Computed values

r²SCAN+D3(BJ) run on GeSSe in No. 156 (remark: doubtful: the gap is so narrow that the bands may be inverted) finished: directionally averaged hole effective mass (harmonic mean) = 0.500 m0
DFT (PBEsol) run on BaAl2SnO6 in R32, at 6 GPa (remark: doubtful: the gap is so narrow that the bands may be inverted) finished: directionally averaged hole effective mass (harmonic mean) = 0.959 m0
DFT-LDA run on CsKMgSe2 in No. 115, 3 GPa (remark: doubtful) finished: directionally averaged hole effective mass (harmonic mean) = 1.114 m0
r²SCAN+D3(BJ) run on InAl3P2As2 in No. 156 finished: directionally averaged hole effective mass (harmonic mean) = 0.300 m0